We ran r2SCAN+rVV10 on a C atom (bonded to 3 H and C; 5.1 Å above the adsorbate-free surface's top heavy atom; one of 3 alike) of intact adsorbed Mo(NtBu)2(NMe2)2 on Ru(0001)-(2×2) with 0.25 ML of O in hcp sites (surface concentration Γ = 0.57 nm⁻²) and found that its interatomic distance between bonded C and H atoms is 1.09 angstrom and its r(C-C) is 1.53 angstrom.
We ran rev-vdW-DF2//r2SCAN+rVV10 on the reaction MeOH → OMe* + H* (dissociative adsorption) on W(110) with a half-monolayer (2×1) array of O adatoms in 3-fold hollow positions (1.13 nm² simulation cell) (remark: not checked against measurements) and found that its adsorption energy before reaction (negative if bound) is -0.81 eV, its reaction energy with the separated reactants as the zero of energy, to the product is -0.65 eV and its energy of reaction from isolated reactants to product, at the best site identified is -1.96 eV.
We ran rev-vdW-DF2//r2SCAN+rVV10 on the removal of one surface atom as H2O(g) on originally adsorbate-free amorphous InGaZnO4 following an uptake of 12.0 HCl per nm² (in-plane supercell area: 1.16 nm2) (remark: not checked against measurements; a rebuilt layer, which a real surface needn't reach; an upper bound; one patch of a glass that a learned potential made) and found that its removal energy at the easiest site found, with any ligands taken from the surface is 0.98 eV.
We ran hybrid DFT (HSE06) on Sn_In-O_i in bixbyite indium sesquioxide (charge-state-specific ground-state geometry) (remark: not checked against measurements) and found that its lowest principal value of the elastic dipole tensor for q = +1, E_F = E_VBM (positive = expansive) is 3.0 eV, its P_2 (principal elastic dipole components ordered P_1 ≤ P_2 ≤ P_3, positive = expansive), q = +1, E_F = E_VBM is 6.7 eV and its highest principal component of the elastic dipole tensor, P_max (charge state +1, Fermi level at the valence band maximum, positive for expansion of the host) is 11.5 eV.
When Ca_Y-Zr_Y in cubic yttrium(III) oxide (Ia-3) (charge 0, on the Y site with 6 O at 2.28 Å and the Y site with 6 O at 2.25 to 2.33 Å, atom: Zr with 6 O at 2.06 to 2.23 Å, part of the defect) is calculated with HSE06 ΔSCF on r2SCAN geometries (remark: such values missed their lab check, which had only other elements), the Zr 3d binding energy minus that of zirconium substituting for yttrium in charge state +1 is -0.37 eV.
When missing O atom with H added, near the boundary of amorphous ZrO2 on amorphous Al2O3 (d_int = 1.9 Å (in a-Al2O3, from interface #1)) is calculated with HISS (remark: one site in one model; a lower structure may be missing; the passivant doesn't stay bonded at the defect; includes a wider rearrangement of the stack; not checked against measurements), the passivation energy with respect to molecular H2 for E_F at midgap of amorphous ZrO2 (exothermic < 0) is -0.64 eV.
We ran BEEF-vdW on rescaled rev-vdW-DF2 geometries on inward diffusion of Cl at the Si-terminated C49-TiSi2(021) surface (axes a < c < b, 1.2 Cl atoms/nm², from its most stable site up to 2.37 Å deep to that 2.37 to 4.73 Å deep) (remark: not checked against measurements; the real surface would probably be partly covered by its own adatoms; metastable, as a structure with a displaced host atom lies over 1 eV lower; the saddle leads to a state with a displaced host atom; not the effective barrier, as the route passes a lower minimum that would trap the atom) and found that its E_TS − E_IS without zero-point energy is 1.86 eV.
We ran hybrid DFT (HSE06) on O_S-Ti_Mo in 2H-molybdenum(IV) sulfide (2H polytype, at the measured lattice, charge -2, Cs symmetry, local vibrational mode: the highest of 3) and found that its wave number within the harmonic approximation is 560 1/cm.
We ran rev-vdW-DF2 on the band of the antisymmetric N-C stretch of CH3 bonded to N (mixed with the rock of CH3 bonded to N; the higher in wavenumber of 2 such; one mode per cell) at the reacting site after the step SiMe3(NMe2) → SiMe3* + NMe2* on bare Rh(111) surface (slab model with a cell area of 1.0 nm²) (remark: the product may have lower forms) and found that its avg. bond length (stretching bonds) is 1.472 angstrom.
We ran DFT (LDA) on Hf0.5Zr0.5O2 (polar orthorhombic, No. 29) doped with La and V on 9.38% and 9.38% of the cation sites respectively (zero external stress, random alloy modelled by one Hf13Zr13La3V3O64 SQS) (remark: not checked against measurements; uncertain, as one strain is very soft) and found that its Hill average of the bulk modulus, K_H is 153 GPa and its shear modulus (Voigt–Reuss–Hill average) is 74 GPa.
When the point defect Bi_S in stibnite (antimony(III) sulfide) (Wyckoff position 4c, coordinated by 3 Sb at an average distance of 2.75 Å, most favourable growth conditions, Δμ_Bi = -0.34 eV and Δμ_S = -0.53 eV relative to the elemental phases) is calculated with r2SCAN+rVV10 with HSE06 band edges (remark: a lower state may be missing; not checked against measurements), the charge-state +1 formation energy (E_F at the VB maximum) is 0.39 eV, the charge-state 0 formation energy (E_F at the VB maximum) is 1.59 eV and the formation energy (E_F = E_g/2) is 1.30 eV.
When the point defect Ca_Si in 4H-silicon carbide (4H polytype, charge 0, spin 1, on the quasi-cubic site of Si, about Cs symmetry, nucleus: Ca with 5 C at 2.23 to 2.89 Å, part of the defect, 2.24 Å from the atom with the most spin) is calculated with DD-PBE0 on HSE06 geometries, the C_Q(⁴³Ca) is 3.07 MHz and the spin-up minus spin-down electron count in the atom's Voronoi cell is 0.139 electrons.
When gaseous AlCl(NHMe) (name: chloro(methylamido)aluminium) is calculated with binary-encounter-Bethe (BEB) theory on G0W0 levels//ωB97X-D3(BJ) (remark: not checked against measurements), the total electron impact ionisation cross-section at 70 eV is 12.4 Å², the total electron impact ionisation cross-section at 100 eV is 11.7 Å², the total electron impact ionisation cross-section at 200 eV is 9.00 Å², the total electron impact ionisation cross-section at 500 eV is 5.14 Å² and the total electron impact ionisation cross-section at 1000 eV is 3.08 Å².
When a C atom (in a molecule with no bond to the surface; bonded to 4 C; one of 2 alike) of intact adsorbed 2,2,6,6-tetramethyl-3,5-heptanedione (enol) on hydroxylated α-cristobalite SiO2(101) (single silanols, 4.9 OH/nm²) (surface concentration Γ = 0.61 nm⁻²) is calculated with HSE06 ΔSCF on r2SCAN+rVV10 geometries (remark: not checked against measurements), the core-level C 1s binding-energy shift (relative to C bonded to 4 C in gaseous Hthd, a mean over 2 such atoms) is 0.20 eV.
We ran r2SCAN ΔSCF on r2SCAN+rVV10 geometries on a Ti atom (in Cl3Ti; bonded to 3 Cl, and to O of the surface) of the adsorbed product of the step O-H* + TiCl4 → O-TiCl3* + HCl on GaAs(110) with one OH on each surface Ga atom and one H on each surface As atom (surface concentration Γ = 0.74 nm⁻²) (remark: not checked against measurements; the surface is metastable, as it has a lower form; the product may have lower forms; less sure for a transition metal in a compound) and found that its Ti 2p3/2 BE shift, initial-state part (reference: Ti bonded to 4 Cl in gas-phase TiCl4) is -0.92 eV.
We ran PBEsol on HSE06 geometries on Y_Hf-H_i in zircon-type hafnium orthosilicate (charge +1, spin 1/2, about C1 symmetry, nucleus: Hf with 8 O at 2.05 to 2.30 Å, 2.18 Å from the atom with the most spin) (remark: the isotropic part lacks core polarization) and found that its ¹⁷⁷Hf isotropic hyperfine parameter a_iso is -9.36 MHz and its dipolar ¹⁷⁷Hf hyperfine coupling constant T (A∥ = a_iso + 2T) is -0.35 MHz.
When indium at the Σ27 (115)[1-10] symmetric tilt boundary in face-centered cubic copper (area per solute atom of 1.00 nm²) is calculated with DFT (PBEsol) (remark: the same calculation in r2SCAN missed its lab check), the E_seg at the most favorable segregation site, relative to a substitutional site in bulk Cu (negative if bound) is -0.66 eV.
When interstitial Pt in Ta2N (P-31m) is calculated with DFT (r2SCAN), the partial charge on platinum from Bader analysis is -1.86 e, the Pt magnetic moment is 0 μ_B, the Ω_rel is 22.4 Å3 and the shortest Pt-Ta interatomic distance is 2.38 angstrom.
When a primary As recoil in ordered In0.5Ga0.5As (CuAu-ordered zinc blende, struck atom bonded to 2 Ga and 2 In, 144-atom supercell at 0 K, kick about 3° off [1-1-1] and 66° off the nearest bond, aimed 2.3 Å wide of the As atom 3.7 Å ahead, single trajectory following a 10.9 eV recoil) is calculated with r2SCAN molecular dynamics, the excess potential energy over the defect-free crystal at t = 675.67 fs is 7.65 eV.
We ran DFT (r2SCAN) on an In atom (bonded to 5 O at 2.05 to 2.28 Å) in amorphous indium zinc oxide with an atomic In:Zn ratio of 2:1 (melt-quench model no. 3, without defects) (remark: such values missed their lab check, which had only other elements; a learned potential made the glass) and found that its ¹¹⁵In C_Q is -185 MHz and its electric field gradient asymmetry parameter is 0.19.
When the etch step (*N)2SiF2 + HF(g) + H2O(g) → (*N)SiF3 + *NH + H2O(g) (HF breaking the Si-N back bond, with H2O as the proton's relay; once the site has reacted with 1 HF) on amorphous Si3N4 substrate covered with NH2 at 4.3 per nm² and NH at 4.3 per nm² (reacting Si: initial d(Si-F) = 1.59, 1.61 Å, d(Si-N) = 1.73, 1.75 Å, 1.73 Å bond broken, 1.16 nm² supercell) is calculated with transition-state theory on HSE06-D3(BJ)//r2SCAN+rVV10 with a ωB97M-V cluster correction (remark: r2SCAN+rVV10 missed its lab check on barriers; a proton is already shared or passed in the adsorbed state; its edge-sharing tetrahedra may be unusually reactive; one patch of a glass that a learned potential made; one site of one small amorphous model; the surface is metastable, as it has a lower form), the log10 of the elementary-step rate constant in s⁻¹ from the adsorbed state at T = 25 °C is -12.8 and the log10 of the elementary-step rate constant in s⁻¹ from the adsorbed state at T = 250 °C is -2.3.
We ran hybrid DFT (HSE06) on the point defect Nb_Zn in ordered Mg0.25Zn0.75Se (P-43m) (atomically ordered alloy) (remark: less sure for a partly filled d or f shell; the host's gap may be too narrow) and found that its transition level ε(2+/1+) measured from the VBM is 0.63 eV, its transition level ε(2+/1+) measured down from the CBM is 2.01 eV, its transition level ε(1+/0) measured from the VBM is 2.32 eV and its donor ionization energy (1+/0) is 0.32 eV.
We ran HSE06 on r2SCAN+rVV10 geometries on orthorhombic Pca2₁ ZrO2 (biaxial strain +3% in the (101) film plane, domain-wall-free switching along the path that swaps polar and spacer layers) and found that its calculated bandgap energy (at the transition state) is 5.62 eV.
We ran DFT (r2SCAN) on the oxygen monovacancy in the near-interface region of nitrogen-incorporated SiO2 on the 4H-SiC polar faces (0.4 Å into the amorphous SiO2 from interface 1, the Si face, (0001), of 4H-SiC against nitrided SiO2, total charge 0, reaction: Si-Si + HCl → Si-Cl + H-Si) (remark: one path at one site in one model; may include a change elsewhere in the stack; only H's modes are counted; not checked against measurements) and found that its zero-point vibrational energy (ZPVE) correction to the forward barrier height, with H is -0.100 eV, its zero-point energy correction to the forward activation energy, with deuterium is -0.071 eV, its zero-point energy correction to the reverse barrier for hydrogen is -0.125 eV, its ΔZPE of the reverse barrier with deuterium is -0.089 eV, its reaction ZPE change, products minus reactants, with ¹H is 0.025 eV and its ZPE correction to ΔE_rxn with D in place of H is 0.018 eV.